When an ordered monolayer of the carboxylic acid C7H5F9O2 (R-COOH → RCOO* + ½ H2, R = 1H,1H,2H,2H-perfluorohexyl) on unmodified copper (111) (3.04 molecules per nm², 1 per cell) is calculated with rev-vdW-DF2 (remark: this kind of calculation missed its lab check), the monolayer thickness (from the uncoated surface's top atom to the molecules', not counting H) is 9.2 Å. When the reaction O-H* + Hf(MeCp)2Me2 → O-Hf(MeCp)2Me* + CH4 (Hf(MeCp)2Me2 = dimethylbis(methylcyclopentadienyl)hafnium) on amorphous SiO2 with 4.1 OH/nm² (1.45 nm² cell) is calculated with r²SCAN+rVV10 (remark: not checked against measurements; one patch of a glass that a learned potential made; the slab has a lower form), the reaction energy (from the separated reactants to the adsorbed products) is -2.73 eV, the reaction energy (from the separated reactants to the separated products) is -2.56 eV and the desorption energy of the gaseous product is 0.17 eV. We ran r²SCAN-D4//PBE0-D3(BJ) on the gas-phase reaction In(OMe)3 + HF → InF(OMe)2 + MeOH (remark: not checked against measurements) and found that its reaction enthalpy at 298 K is -39.4 kJ/mol. When the band of the Ge-Cl stretch of Cl bonded to Ge (one mode per cell) at the reacting site before the step SiCl2(g) + Cl* → SiCl3* (at a surface Ge atom next to Si) on Cl-terminated Si(001)-(2×1) (2.4 nm² cell) is calculated with rev-vdW-DF2, the mean length of the stretching bonds is 2.183 Å.